La5AlTe4 (No. 87)
functional: r2SCAN+rVV10
heat of formation: -1.55 eV/atom

CdGa4Sb4Te (No. 160)
functional: DFT (r2SCAN)
heat of formation: -0.28 eV/atom

CsMoO2F3 (No. 74)
functional: r2SCAN+rVV10
heat of formation: -2.73 eV/atom

Hf2NiGe (No. 11)
functional: DFT (r2SCAN)
heat of formation: -0.66 eV/atom